Calculated properties

GeBiSbS4 (space group I-4m2) by PET-OMat-S (machine-learned potential) => volume 24 Å³/atom